Simulation summary

ordered GaTe0.5S0.5 [R-3m] / DFT (PBEsol) / density of states within about 0.2 eV of the Fermi energy: 0.421 states/eV per atom / ⟨v_F⟩: 8.536 10⁵ m/s
InBSb2 [P-4m2], +3% biaxial strain in the (100) plane, other dimensions held / PBE+D4 / density of states within about 0.2 eV of the Fermi energy: 0.177 states/eV per atom / ⟨v_F⟩: 4.635 10⁵ m/s / strain energy: 20.14 meV/atom / average in-plane stress (tensile positive): 3.734 GPa
osbornite (titanium mononitride) / DFT (LDA) / density of states within about 0.2 eV of the Fermi energy: 0.405 states/eV per atom / ⟨v_F⟩: 7.292 10⁵ m/s / modulus of rigidity (Hill average): 215.7 GPa / polycrystalline Young's modulus (Hill): 530.1 GPa / second-order elastic constant C11: 701.2 GPa / second-order elastic constant C12: 138.1 GPa; vs lab value: shear modulus = 176.2 GPa, Young's modulus = 440 GPa, C11 = 625 GPa (cubic), C12 = 165 GPa (cubic)
Ti4In2CO [P-3m1] / DFT (LDA) / density of states within about 0.2 eV of the Fermi energy: 0.548 states/eV per atom
intermetallic Ni3Au3Sn2 [R-3m], biaxially strained by -1.5% in the (11-20) plane / DFT (r2SCAN) / density of states within about 0.2 eV of the Fermi energy: 0.424 states/eV per atom / strain energy: 1.850 meV/atom / average in-plane stress (tensile positive): -1.445 GPa
Nb5CN4 [R-3m], under 6 GPa / DFT (LDA) / density of states within about 0.2 eV of the Fermi energy: 0.419 states/eV per atom
zirconium vanadium carbide Zr3VC4 [Pm-3m], (110) in-plane biaxial strain of +2%, no out-of-plane cell relaxation / DFT (r2SCAN) / density of states within about 0.2 eV of the Fermi energy: 0.339 states/eV per atom / strain energy: 17.03 meV/atom / average in-plane stress (tensile positive): 10.80 GPa
Ni2GeSi [Pmn21] / SCAN / density of states within about 0.2 eV of the Fermi energy: 0.244 states/eV per atom
intermetallic MoRu [P-6m2], biaxially strained by -2.4% in the (0001) plane / rev-vdW-DF2 / density of states within about 0.2 eV of the Fermi energy: 0.789 states/eV per atom / ⟨v_F⟩: 5.862 10⁵ m/s
intermetallic W3Ta3PtAg [Pmmm], (001) in-plane biaxial strain of -2.25%, no out-of-plane cell relaxation / vdW-DF / density of states within about 0.2 eV of the Fermi energy: 0.809 states/eV per atom
WHfS2Te2 [P-6m2], biaxially strained by +1% in the (0001) plane / MS2 / density of states within about 0.2 eV of the Fermi energy: 0.304 states/eV per atom
strontium manganese iron oxide Sr2MnFeO6 [P4/mmm] / DFT (PBE) / density of states within about 0.2 eV of the Fermi energy: 0.151 states/eV per atom / spin polarisation in the vicinity of the Fermi level: 18.15 % / largest local spin magnetic moment μ_spin: 3.418 μB
V2S5 (divanadium pentasulfide) [Cmmm] / DFT (LDA) / density of states within about 0.2 eV of the Fermi energy: 0.631 states/eV per atom / spin polarisation in the vicinity of the Fermi level: 11.27 % / largest local spin magnetic moment μ_spin: 0.427 μB
orthorhombic nickel germanide [Pnma], biaxially strained by +1.5% in the (001) plane / DFT (PBE) / density of states within about 0.2 eV of the Fermi energy: 0.311 states/eV per atom / strain energy: 3.945 meV/atom / average in-plane stress (tensile positive): 3.013 GPa
intermetallic AlZn [P4/mmm] / DFT (PBE) / density of states within about 0.2 eV of the Fermi energy: 0.392 states/eV per atom / ⟨v_F⟩: 13.84 10⁵ m/s
intermetallic Al2Cu [P4/mmm] / DFT (PBE) / density of states within about 0.2 eV of the Fermi energy: 0.310 states/eV per atom
intermetallic RuCoAl2 [Fm-3m], -2.4% uniaxial deformation along [111], cell otherwise fixed / DFT (PBE) / density of states within about 0.2 eV of the Fermi energy: 0.500 states/eV per atom / ⟨v_F⟩: 4.764 10⁵ m/s / strain energy: 8.619 meV/atom / tension-positive uniaxial stress: -9.499 GPa
mercury lead oxide HgPbO3 [R32], fixed HgGeO3 cell / r2SCAN+D3(BJ) (remark: doubtful) / density of states within about 0.2 eV of the Fermi energy: 0.066 states/eV per atom
PdNi3In2 [P-6m2], -1.5% biaxial strain in the (0001) plane, other dimensions held / DFT (PBEsol) / density of states within about 0.2 eV of the Fermi energy: 0.820 states/eV per atom / strain energy: 8.155 meV/atom / average in-plane stress (tensile positive): -5.526 GPa
intermetallic CoAg2Al3 [P3m1], -3% uniaxial deformation along [1-100], cell otherwise fixed / DFT (PBE) / density of states within about 0.2 eV of the Fermi energy: 0.506 states/eV per atom / spin polarisation in the vicinity of the Fermi level: -16.58 % / largest local spin magnetic moment μ_spin: 0.535 μB / strain energy: 6.769 meV/atom / tension-positive uniaxial stress: -4.890 GPa
MnBi [P63/mmc] / DFT (LDA) (remark: doubtful) / density of states within about 0.2 eV of the Fermi energy: 0.784 states/eV per atom
SnSi3C2Ge2 [Pm], +3.6% shear strain between [001] and [010] / DFT (r2SCAN) (remark: doubtful: the k-mesh, or the interpolation on it, may be too coarse) / density of states within about 0.2 eV of the Fermi energy: 0.211 states/eV per atom
Ta5NbN3 [Cm], -2% biaxial strain in the (001) plane / DFT (PBE) / density of states within about 0.2 eV of the Fermi energy: 0.361 states/eV per atom / strain energy: 15.84 meV/atom / average in-plane stress (tensile positive): -9.842 GPa
gallium germanide GaGe [I-4m2] / PBEsol+SOC / density of states within about 0.2 eV of the Fermi energy: 0.444 states/eV per atom
tantalum molybdenum nitride TaMo3N4 [P2/m], ε_[001] = +2.25%, uniaxial / DFT (LDA) / density of states within about 0.2 eV of the Fermi energy: 0.505 states/eV per atom
Zr2AlC MAX phase [P63/mmc], -1% biaxial strain in the (0001) plane / DFT (LDA) / density of states within about 0.2 eV of the Fermi energy: 0.347 states/eV per atom
lanthanum bismuth titanium oxide La2BiTiO6 [Fm-3m] / RPBE / density of states within about 0.2 eV of the Fermi energy: 0.826 states/eV per atom
LiPtIn2 [Fm-3m] / DFT (PBEsol) / density of states within about 0.2 eV of the Fermi energy: 0.251 states/eV per atom / ⟨v_F⟩: 10.68 10⁵ m/s / modulus of rigidity (Hill average): 35.26 GPa / polycrystalline Young's modulus (Hill): 94.60 GPa / second-order elastic constant C11: 119.1 GPa / second-order elastic constant C12: 89.48 GPa
Au3CuSn4 [P-3m1] / rSCAN / density of states within about 0.2 eV of the Fermi energy: 0.329 states/eV per atom
Ru (ruthenium metal) [Fm-3m] / DFT (LDA) / density of states within about 0.2 eV of the Fermi energy: 1.045 states/eV per atom / ⟨v_F⟩: 6.983 10⁵ m/s
intermetallic IrNi2CuAl2 [P-4m2] / DFT (PBEsol) (remark: doubtful) / density of states within about 0.2 eV of the Fermi energy: 0.651 states/eV per atom
tin carbide Sn5C3 [P-43m] / DFT (PBEsol) (remark: doubtful) / density of states within about 0.2 eV of the Fermi energy: 0.201 states/eV per atom